Calculated properties

formula  system  theory  remark  thermodynamically stable charge state with EF at the valence band maximum of amorphous La2O3 [e]  q(EF = E_CBM), a-La2O3 [e]
H_i near the a-La2O3/a-SiO2 interface  distance to interface 1 = 4.2 Å, in a-SiO2, CN(O) = 1 at q = +1, CN(Si) = 1 at q = -1  TASK  one site in one model; shallow levels aren't counted; its depth differs with its charge  1  -1